Calculated properties

formula & symmetry & functional & remark & top zone-centre optical mode [cm-1] \\
\hline
Ta5W4Mo & P4/mmm & PET-OMAD-S (machine-learned potential) & without LO-TO splitting & 219 \\
monoclinic RhLaSi2 & P21/m & GGA-PBEsol & without LO-TO splitting & 410 \\
monoclinic Mo2WS5Te & Cm & rVV10 & without LO-TO splitting & 418 \\
trigonal Ta2Hf2CN3 & P-3m1 & GGA-PBEsol & without LO-TO splitting & 723 \\
trigonal Pb6Se5Te & P-3m1 & GGA-PBEsol & without LO-TO splitting & 144 \\
tetragonal In2ZnZr3 & P4/mmm & GGA-PBEsol & without LO-TO splitting & 196 \\
trigonal Cu3NiCo2 & P3m1 & GGA-PBEsol & without LO-TO splitting & 292 \\
monoclinic ZnCaTeO5 & C2/c & GGA-PBEsol & without LO-TO splitting & 761 \\
MgAg2GeO4 & I-4 & GGA-PBEsol & without LO-TO splitting & 737 \\
tetragonal CuNiTe & P4/nmm & GGA-PBEsol & without LO-TO splitting & 208 \\
trigonal AgCoRu2 & P3m1 & MACE-MPA-0 (machine-learned potential) & without LO-TO splitting & 200 \\
CaRuNiGa2 & I-4m2 & MACE-MPA-0 (machine-learned potential) & without LO-TO splitting & 231 \\